LaVSb3 in Pbcm | r²SCAN+rVV10 | bulk modulus B 71 GPa
Sr16Y7Bi8MnO48 in P-1 | r²SCANh | ΔE$_f$ -2.59 eV atom⁻¹
ZrMoN in P4/nmm, (001) surface, sites: 1 | RPA, on RPBE's structures | ΔE_Cl* (RPA) -1.35 eV
Fe$_2$Ni$_5$Ga in Fmmm, No. 69, (110) surface | r²SCAN | E$_{vac}$ − E$_F$ 4.93 eV
rutile GeO2 in P42/mnm, (310) surface | r²SCAN | E$_{surf}$ 1.41 J m-2
Ga(NO$_2$)(NO$_3$)$_4$ in I$\bar{4}$, No. 82, (301) surface | r²SCAN+rVV10 | E$_{surf}$ 0.23 J m-2
SrNi$_2$Ge$_2$ in I4/mmm, No. 139, (001) surface, NSP calculation | r²SCAN | E$_{surf}$ 1.08 J m-2
CdIn$_2$SiAs$_4$ in I$\bar{4}$2m, No. 121, Cu on the Si site | r²SCAN+rVV10, against HSE06's band edges | acceptor energy level E$_A$ measured from the top of the valence band 0.41 eV | ionization energy of the deepest defect level, measured from the nearer band edge 0.41 eV
InGaO$_3$ II | G₀W₀@r²SCAN | calculated E$_g$^G₀W₀ 3.72 eV; vs experimental value: InGaO3 (β-Ga2O3 type, C2/m): band gap 3.3 eV (approximate)
Sm$_3$Cu$_3$Sb$_4$ in I$\bar{4}$3d, No. 220, Mg in an interstitial position | the study of a defect (r²SCAN, against HSE06's band edges) | formation energy of the defect with the Fermi level at mid-gap, under growth conditions that favour it 3.75 eV | interstitial E$_f$ at E$_F$ = E$_g$/2 (elemental chemical potential) 2.92 eV
ZnIn2SnO6 in R3 | r²SCAN+rVV10 | calculated VBM–CBM gap 1.88 eV
AgHgSe in C2/m, No. 12, (201) surface | the study of adsorption in HSE06+D4 (starting from r²SCAN's structures) | O adsorption energy (HSE06+D4) 2.40 eV | S adsorption energy (HSE06+D4) 0.18 eV | HSE06-D4 adsorption energy of O relative to that of S 2.214 eV